{"formula": "a-InGaZnO4 at a low density of 5.53 g/cm³", "case": "O atom (bonded to 1 Ga and 2 Zn; 3.65 Å from the defect) at interstitial H (charge +1; as a hydroxyl; nearest metals In at 2.6 Å, Zn at 2.7 Å, In at 2.8 Å, Ga at 3.0 Å and In at 3.1 Å)", "xc": "r2SCAN", "remark": "not checked against measurements; a learned potential made the glass; without the cell's charged background, about 0.2 eV higher per unit of positive charge; with the core hole its sign may differ", "initial-state ΔBE(O 1s) vs. the O mean in the defect-free film [eV]": -0.11, "initial-state contribution to the O 1s binding energy shift, referenced to the same atom with no defect present [eV]": 0.00}